Simulation summary

| compound | space group | case | theory | remark | highest Γ-point phonon frequency [1/cm] |
|---|---|---|---|---|---|
| NaBiOTe | P4/nmm, no. 129 | - | GGA-PBEsol | without LO-TO splitting | 384 |
| InCrO₂ | R-3m, no. 166 | +1% (11-20) biaxial strain | GGA-PBEsol | without LO-TO splitting | 498 |
| TiAs₂O₆H₂ | P-3, no. 147 | lattice parameters set to TiAs₂O₆F₂ values | SevenNet-0+D3(BJ) (machine-learned potential) | without LO-TO splitting | 2114 |
| ZnIn3BiTe4 | P1 | - | GGA-PBEsol | without LO-TO splitting | 185 |